Compound & Space group & Theory & Magnetic moment per atom [μB/atom] \\
\hline
SrZnTe2 & I-42d & HSE06+D3 & 0.00 \\
F$_3$P & #220 & HSE06+D3 & 0.00 \\
3R-WSe2 & R3m & vdW-DF-cx & 0.00 \\
AcCaSb$_2$ & #194 & r2SCAN & 0.00 \\
Ba3Y2Ge2Se4 & R-3m & r2SCAN+rVV10 & 0.00 \\
AlAsCa$_2$Si & #194 & HSE06 & 0.00 \\
MgAuSeI & Pmc21 & HSEsol & 0.00 \\
GaPb$_8$Y & #65 & r2SCAN & 0.00 \\
La$_3$Ni$_3$Si$_7$ & #38 & r2SCAN & 0.00 \\
PtSb$_2$Sr$_4$ & #122 & r2SCAN & 0.00 \\
K2Si2O5 & Pbcn & HSE06 & 0.00 \\
Sc2ZrN2Se & P-3m1 & r2SCAN & 0.00 \\
InO$_6$SbSi & #149 & HSE06 & 0.00 \\
LiCaSc8B8O3N3 & P3m1 & PBEsol & 0.00 \\
CdMg$_{14}$O$_{16}$Zn & #123 & HSE06 & 0.00 \\
Hf$_3$O$_{16}$V$_4$ & #2 & r2SCAN+U & 0.00 \\